At the r²SCAN with HSE06 band edges level, Na on Zr's site in monoclinic ZrO2 (P21/c) (remark: an unsure finite-size correction; the host's gap may be too narrow; the carriers probably lie mostly on the host's atoms) shows a trap level Et − Ev (3-/-) of 1.50 eV and a trap depth Ec − Et (3-/-) of 3.70 eV.

According to DFT-r2SCAN, Al (Fm-3m) (in shear on (001) along [100], other stresses relaxed) has a τ_true(γ = 1.4%) of 0.67 GPa, a τ_true(γ = 3.5%) of 1.64 GPa, a τ_true(γ = 7%) of 3.27 GPa, a τ_true(γ = 10.5%) of 4.63 GPa and a τ_true(γ = 14%) of 5.60 GPa.

At the PBE0-D4//rev-vdW-DF2 level, gaseous In2(OtBu)6 in the saturated vapor over solid In2(OtBu)6 (molecular crystal, space group P-1, 1 formula unit per primitive cell, an ordered model of a disordered crystal) (remark: the same calculation in rev-vdW-DF2 missed its lab check on differences between like compounds; melting and decomposition are ignored; this method overstates metal-organics' vapor pressures, on average over tenfold; a very soft mode may overstate the entropy and pressure) shows an equilibrium mole fraction at the temperature corresponding to a vapor pressure of 1 mmHg of 1.

According to LAK on r²SCAN geometries, a Zn atom (bonded to 4 O at 1.90 to 2.10 Å) in a-In–Ga–Zn–O with cation ratio In:Ga:Zn = 1:1:2 (defect-free, quenched sample 1) (remark: such values missed their lab check; a learned potential made the glass) has a nuclear quadrupole coupling constant C_Q of ⁶⁷Zn of 22.3 MHz.

At the DFT-r2SCAN level, interstitial H near the Si₃N₄/Si(001) interface (1.3 Å into the amorphous Si3N4 from interface 2, bonded to 1 N at charge +1, bonded to 1 Si at charge -1) (remark: one site in one model; one charge is only metastable; its depth differs with its charge; the same calculation in HSE06 missed its lab check) shows an ε(+1/-1) − E_VBM, Si of 1.07 eV.

According to r²SCAN+rVV10, polar orthorhombic (Pca21) ZrO2 with Pb on 9.38% of the cation sites and compensating vacancies on 4.69% of the O sites (stress-free, one quasi-random Zr29Pb3O61 cell) has a Pb effective coordination number of 5.7, an average bond length of Pb of 2.427 angstrom, a Zr effective coordination number of 6.4, an average bond length of Zr of 2.134 angstrom, an O effective coordination number of 3.2 and an average bond length of O of 2.140 angstrom.

According to HSE06+D3(BJ)//r²SCAN+rVV10, Ir_6 cluster on the clean m-HfO₂(1̄11) surface (lowest form found, unreacted with the surface) (remark: the same calculation in r2SCAN+rVV10 missed its lab check; rests on an intact structure that is metastable against reacting with the surface) has an Eb/n relative to isolated adatoms (positive = attractive) of 1.96 eV, an Eb = (E_slab + n E_atom − E_cluster/slab)/n of 4.69 eV and an E_frag (4 + 2 atoms, fragments adsorbed) of 2.32 eV.

At the rev-vdW-DF2 on r²SCAN+rVV10 geometries level, single Nb atom on freestanding 1H-MoS₂ monolayer with two adjacent S vacancies in the top S layer (remark: the same calculation in r2SCAN+rVV10 missed its lab check) shows a maximum binding energy over all sites, relative to the free atom (positive = bound) of 6.57 eV, a ΔETS for atom permeation, referenced to the gas-phase atom of -3.00 eV, an energy change from an adatom on the pristine sheet to the most stable site of -3.60 eV and an energy at the through-sheet saddle point with respect to an adatom on the defect-free sheet of -0.03 eV.